Calculated properties

DFT (r2SCAN) run on Mg2MnNpO8 in Cmmm finished: electron effective mass m_e* along the a direction = 3.2 m_0, conduction-band effective mass along b = 4.3 m_0, effective mass of electrons along the crystallographic c axis = 8.2 m_0
r2SCAN+U+rVV10 run on CsHg2TiI8 in P-1 finished: electron occupation of the 5p subshell per cesium atom = 6.0, cesium 5p band centre (filled states only, valence band top at zero) = -7.74 eV, electron occupation of the 5d subshell per mercury atom = 10, mercury 5d band centre (filled states only, valence band top at zero) = -6.46 eV, electron occupation of the 3d subshell per titanium atom = 2.6, titanium 3d band centre (filled states only, valence band top at zero) = -1.49 eV
r2SCAN+rVV10 run on C8H16Cl2O2Pt in C2/c finished: electron occupation of the 2p subshell per oxygen atom = 3.9, oxygen 2p band centre (filled states only, valence band top at zero) = -5.34 eV, electron occupation of the 3p subshell per chlorine atom = 5.6, chlorine 3p band centre (filled states only, valence band top at zero) = -1.31 eV
DFT (r2SCAN) run on SnP7 in P21/c, tin-119 Mössbauer spectra finished: chemical isomer shift of tin relative to SnO2 or CaSnO3 = 3.32 mm/s, ΔE_Q(Sn) = 1.26 mm/s, tin electric field gradient (V_zz) = -15.2 ×10²¹ V/m², asymmetry parameter of the electric field gradient at Sn = 0.14
r2SCAN+U run on Cu3Co3Te2O12 in I213 finished: magnitude of the Cu spin magnetic moment with spin-orbit coupling = 0.72 μB, magnitude of the Co spin magnetic moment with spin-orbit coupling = 2.59 μB, net μ_spin (SOC) = 3.00 μB per formula unit
DFT (r2SCAN) run on V4InAlN2 in P-6m2 finished: indium electric field gradient (V_zz) = -19.4 ×10²¹ V/m², asymmetry parameter of the electric field gradient at In = 0.12, size of the In NMR quadrupolar coupling C_Q = 361 MHz, frequency of the uppermost In NQR line = 60.1 MHz, aluminum electric field gradient (V_zz) = -3.89 ×10²¹ V/m², asymmetry parameter of the electric field gradient at Al = 0.10
r2SCAN+U shifted to the HSE06 gap run on layered LiFe(SO4)(OH) finished: n_c(589 nm) = 1.68, refractive index n along [010] at λ = 589 nm = 1.69, n(589 nm) for E ⊥ bc = 1.69
hybrid DFT (HSE06) run on rhombohedral Ca3SiO5 in R3m finished: calculated E_g^dir = 4.88 eV, calculated band-gap energy (incl. SOC) = 4.87 eV